Y2GdScS6 (C2/m) by PBEsol -> formation energy -2.1 eV/atom
Cs2KVBr6 (Fm-3m) by LDA (remark: doubtful: it includes the strain energy of another functional's geometry) -> formation energy -1.7 eV/atom
Sn2SbTeSe3 (C2) by PBEsol -> formation energy -0.3 eV/atom
TaNbFe (Fmmm) by r2SCAN-L (remark: doubtful: it includes the strain energy of another functional's geometry) -> formation energy 0.0 eV/atom
MoSn3S4Se4 (Pm) by SCAN+rVV10 (remark: doubtful: it includes the strain energy of another functional's geometry) -> formation energy -0.4 eV/atom
Ba2SrO3 (C2/m), C2-type ordering by r²SCAN -> formation energy -2.9 eV/atom
Mg8S5Se2Te (P3m1) by r²SCAN -> formation energy -1.5 eV/atom
PdO2F2 (P-1) by rev-vdW-DF2 -> formation energy -0.9 eV/atom